## dititanium nitride (Ti2N) in P4_2/mnm, no. 136, Ca diffusion by exchange with a vacancy, on Ti's site, paired with a vacancy of Ti
r2SCAN results
magnetic moment of the calcium atom in the minimum-energy configuration: 0 μ_B
ΔV_rel (ground state): 6.1 Å³
shortest Ca-N distance in the lowest-energy state: 2.20 Å

## CuAl2 in I4/mcm, Ca on Al's site
r2SCAN results
local magnetic moment on Ca: 0 μ_B
relaxation volume ΔV_rel: 15.1 Å³
nearest Ca–Cu separation: 2.82 Å
nearest Ca–Al separation: 2.95 Å